| crystal | symmetry | theory | result |
|---|---|---|---|
| Sr₂Ni₃O₅ (strontium nickel oxide) | Immm | MACE-MPA-0 (machine-learned potential) | lowest optical phonon at the zone centre (negative if imaginary) 61.20 cm⁻¹ |
| BaTaCoO₆ (barium tantalum cobalt oxide) | P312 | DFT (PBEsol) | volume 14.3 Å³ per atom |
| Co12Cu3Pd | P-6m2 | PBEsol+DMFT | largest lasting moment of a d shell in the paramagnet 0.833 μB; largest instantaneous moment of a d shell 1.624 μB; mass enhancement of the quasiparticles 2.179 |
| Ga₂Li₂SiS₆ | Cc | r2SCAN+D3(BJ)-ATM | volume 20.3 Å³ per atom |
| SnInO₄ (tin indium oxide) | I-4m2 | DFT (r2SCAN) | volume 14.4 Å³ per atom |
| pyrochlore lanthanum stannate | - | DFT (r2SCAN) | mean electron mass 0.36 electron masses |
| Ba5SrLa2In8 | I4/mmm | PET-OMat-S (machine-learned potential) | volume 36.3 Å³ per atom |
| KCo2Se2 | I4/mmm | hybrid DFT (HSE06) | net moment 0.94 μB per atom |